First-principles data

r2SCAN+rVV10 gives Pm-3m YZn(110) on P-4m2 CdZnTe2(112) [zincblende (110)] (remark: this method failed a lab check: work of separation) a work of separation of 1.55 J/m2.
r2SCAN predicts that a-HfO2 with a Ta3Au metal gate (remark: a learned potential made the glass; this method failed a lab check: effective work function on HfO₂) has a Φ_m,eff of 3.862 eV.
r2SCAN with HSE06 band edges gives a Cr3Si/AlGaSb2 (110) stack (remark: this method failed a lab check: a barrier's change between two contacts on one III–V crystal; this method failed a lab check: a barrier's change between two nitrides or other such compounds on Si or Ge) an electron injection barrier of 0.33 eV and a hole injection barrier of 0.52 eV.
r2SCAN+rVV10 predicts that the SrGd2O4 (001)/AlInAs2 (100) [zincblende (110)] interface has a work of separation of 1.09 J/m2, a minimum interfacial distance of 1.75 Å and an interface dipole Δ of -1.73 eV.
r2SCAN+rVV10 predicts that P4/mmm MnPt(001) on I-42m Ag2ZnSnS4(001) (remark: this method failed a lab check: work of separation) has a work of separation of 2.06 J/m2.
r2SCAN+rVV10 gives the hexagonal GaN (10-10)/TaBO4 (110) interface a work of separation of 1.12 J/m2 and a minimum interfacial distance of 2.00 Å.
dielectric-dependent PBE0 gives an a-BNbO4/Ge stack (remark: a learned potential made the glass; this method failed its lab check) a calculated insulator band gap of 6.015 eV.
r2SCAN+rVV10 gives the V2GaC (0001)/Ba2BiSbO6 (10-11) interface a minimum interfacial distance of 1.96 Å and an interface dipole Δ of 2.73 eV.
r2SCAN+rVV10 with HSE06 band edges predicts that the In4Te3 (010)/YF3 (010) interface has a valence band offset of In4Te3 with respect to YF3 of 6.33 eV and a conduction band offset of In4Te3 with respect to YF3 of -3.52 eV.
HSE06 gives O-for-N substitution at the Pd/GaN interface, Pd(001) on GaN(0001) (1.42×10¹⁴ cm⁻²) (remark: a coarse k-mesh; a lone dopant may differ; an idealized interface; the same calculation in r2SCAN failed its lab check on Si and Ge) a ΔΦ_Bn (doped − undoped) of -0.16 eV.
a dielectric-dependent hybrid+SOC predicts that the Ba0.5Sr0.5Hf0.5Sn0.5O3/BaxSr1−xZrO3 (x = 0.5) interface, coherently strained to (001)-oriented Ba0.5Sr0.5Hf0.5Sn0.5O3 (remark: this method failed a lab check: barrier for electrons) has a conduction band offset of Ba0.5Sr0.5ZrO3 with respect to Ba0.5Sr0.5Hf0.5Sn0.5O3 of -0.992 eV.
r2SCAN+rVV10 with HSE06 band edges predicts that Ni2Si (001)/Ca2Si (001) (remark: this method failed a lab check: a barrier's change between two metals on one substrate) has an electron injection barrier of 0.65 eV and a hole injection barrier of 0.03 eV.